[r2SCAN] Ni2Ta9S6 (P-62m): states at the Fermi level = 0.33 per eV per atom
[r2SCAN] Zr3IrC (Cmcm): states at the Fermi level = 0.77 per eV per atom